Comparing methods with experiment: TO phonon

rock-salt RbF (Fm-3m)
- measured: 156 cm⁻¹ (infrared reflectivity oscillator fit)
- calculated, HSE06: 140 cm⁻¹
- calculated, PBE0: 140 cm⁻¹
- calculated, r2SCAN: 157 cm⁻¹

fluorite-type SrCl2 (Fm-3m)
- measured: 138 cm⁻¹ (single crystal, 300 K, from classical oscillator fit to measured reflectivity, far-infrared reflectivity)
- measured: 147 cm⁻¹ (fluorite)
- measured: 148 cm⁻¹ (fluorite, 298 K)
- calculated, PBE: 126 cm⁻¹
- calculated, PBEsol: 141 cm⁻¹
- calculated, r2SCAN: 140 cm⁻¹

rock-salt MgS
- measured: 237 cm⁻¹ (NaCl type)
- measured: 251 cm⁻¹ (NaCl type)
- calculated, HSE06: 233 cm⁻¹
- calculated, PBEsol: 242 cm⁻¹
- calculated, LDA: 252 cm⁻¹

zinc-blende ZnSe (F-43m)
- measured: 205 cm⁻¹ (zincblende)
- measured: 206 cm⁻¹ (zincblende, 300 K)
- measured: 210 cm⁻¹ (zincblende, 300 K)
- calculated, PBE: 194 cm⁻¹
- calculated, PBE0: 203 cm⁻¹
- calculated, PBEsol: 209 cm⁻¹